{"formula": "ordered In0.5Al0.5As(11-20) surface", "sg": "P3m1", "case": "16.6 Å thick film", "xc": "DFT (PBEsol)", "electron affinity (EA) [eV]": 4.0}
{"formula": "MnGeCl4", "sg": "C2/m", "xc": "DFT-LDA", "remark": "doubtful: it includes the strain energy of another functional's geometry", "E_f [eV/atom]": -1.0}